crystal; space group; case; method; remark; result
IrCdRbCl₆; P312; -; TASK; doubtful; electron band mass 6.53 mₑ
SnGeSi2O8; P-4; H substituting for O (next to 1 Si), 1 in 16; TASK; doubtful; calculated max. energy gap near EF 2.037 eV